Compound & Space group & Case & Functional & Result \\
\hline
MgPb₂SnS₄ & C2/m & - & PBEsol & Debye temperature from elastic wave velocities 263.0 K \\
OsGe & P2₁3 & - & r2SCAN & crystal density 14.80 g cm⁻³; mean nearest-neighbour distance 2.435 Å; a-axis length 4.904 Å; average distance from the Os site to its 13 nearest neighbors 2.809 Å \\
LiZn₂AlO₄ & I4̄2m & - & HSE06 & computed E_gap 4.33 eV \\
CaAgCuSi2 & I-4m2 & at 4.5 GPa & HSE06 & electronic density of states near the Fermi level (within about 0.2 eV) 0.241 states/eV per atom \\